Calculated properties

## Nb substituting for Hf near the a-HfO2/a-SiO2 interface, at a depth of 0.2 Å in amorphous HfO2 from interface 2, 7-fold coordinated by O
DFT-HSE06 results
remark: one site in one model; a metastable level; includes a wider rearrangement of the stack; not converged with the cell's size; this method missed its lab check
(-2/-3) charge transition level above the a-HfO2 VBM: 4.09 eV
thermodynamic transition level (-2/-3), energy below the conduction band minimum of amorphous HfO2: 1.47 eV
(-2/-3) charge transition level above the a-SiO2 VBM: 4.55 eV
thermodynamic transition level (-2/-3), energy below the conduction band minimum of amorphous SiO2: 2.92 eV

## interstitial O near the interface of amorphous HfO2 on amorphous Al2O3, 1.8 Å into the amorphous HfO2 from interface 1, bonded to 2 Al + 1 O at charge +2, bonded to 4 Al at charge -2
TASK results
remark: one site in one model; one charge is only metastable; the glass itself may hold the carrier; the defect moves or rebonds away from this site; its depth differs with its charge; the same calculation in HSE06 missed its lab check
(+2/+1) charge transition level above the a-HfO2 VBM: -0.17 eV
(+2/0) charge transition level above the a-HfO2 VBM: -0.07 eV